Q: What does DFT-r2SCAN give for YAu2Ge2 (#139) (pressure: 6 GPa)?
A: The density of states within about 0.2 eV of the Fermi level is 0.220 states/eV per atom.